| Formula | Symmetry | Method | Remark | Effective mass of electrons [m₀] |
|---|---|---|---|---|
| trigonal InBAl6N8 | P3m1 | r2SCAN+SOC | - | 0.49 |
| monoclinic BaCaSn3O8 | Cm | MGGAC | - | 0.38 |
| tetragonal Sr4ZnS5 | I4/mmm | r2SCAN | - | 0.38 |
| orthorhombic ordered AlTa0.5Nb0.5O4 | Immm | r2SCAN+D3(BJ)-ATM | - | 0.94 |
| tetragonal Cd6SeTe5 | P-4m2 | r2SCAN | - | 0.09 |
| monoclinic ordered LiIn0.5Al0.5SeS | C2 | EV93 | - | 0.43 |
| tetragonal ordered TiRhSb0.5As0.5 | P-4m2 | LDA (VWN) | doubtful | 0.62 |
| monoclinic InAlTe3 | P21/m | SOGGA | - | 0.42 |